MgMn2SnO6 (R3) by r²SCAN → theoretical largest Eg near the Fermi energy 0.896 eV, theoretical energy gap between occupied and unoccupied states 0.417 eV
Al₂GaInN₄ (C2/m), neutral Ga antisite on the In site (Ga_In), calculated in a cell of 32 atoms by evGW0@r²SCAN → theoretical largest Eg near the Fermi energy 3.352 eV, theoretical energy gap between occupied and unoccupied states 3.352 eV